Crystal; Case; Theory; θ_max(C–Ir–Si) [deg]
gaseous Ir(SiH3)(CO)4; name: tetracarbonyl(silyl)iridium; ωB97X-D3(BJ); 180